First-principles data

According to r²SCAN, Si on Hf's site next to interstitial O in HfZrO4 (space group Pc) (polar orthorhombic phase, Hf and Zr in alternate (001) planes, charge -2, on the O site with 2 Hf at 2.04 to 2.13 Å and 1 Zr at 2.17 Å and the O site with 2 Zr at 2.03 to 2.16 Å and 1 Hf at 2.13 Å) (remark: such values missed their lab check) has an initial-state O 1s core-level shift ΔE$_{B}$ with respect to the perfect crystal for the atom at 2.7 Å from the defect centre of -0.07 eV, an initial-state O 1s core-level shift ΔE$_{B}$ with respect to the perfect crystal for the atom at 3.4 Å from the defect centre of -0.49 eV, an initial-state O 1s core-level shift ΔE$_{B}$ with respect to the perfect crystal for the atom at 4.0 Å from the defect centre of -0.78 eV, an initial-state O 1s core-level binding-energy shift relative to the perfect crystal (single atom 4.1 Å from the defect center, lower value of the 2 inequivalent sites at that distance) of -0.54 eV, an initial-state chemical shift of the oxygen 1s binding energy, referenced to the perfect lattice, for the atom with the higher value of 2 distinct kinds lying 4.1 Å from the centre of the defect of -0.46 eV and an initial-state O 1s core-level shift ΔE$_{B}$ with respect to the perfect crystal for the atom at 4.7 Å from the defect centre of -0.35 eV.
At the r²SCAN level, a vacancy of O next to a vacancy of Si in HfSiO4 (space group I41/amd) (charge -2) (remark: such values missed their lab check) shows an O 1s binding-energy shift from the defect-free crystal in the initial-state approximation (average of 2 atoms 3.7 Å from the defect center) of -0.33 eV, an initial-state O 1s core-level shift ΔE$_{B}$ with respect to the perfect crystal for the atom at 4.1 Å from the defect centre of -0.67 eV, an initial-state O 1s core-level shift ΔE$_{B}$ with respect to the perfect crystal for the atom at 4.5 Å from the defect centre of -1.05 eV and an initial-state O 1s core-level shift ΔE$_{B}$ with respect to the perfect crystal for the atom at 5.5 Å from the defect centre of -1.04 eV.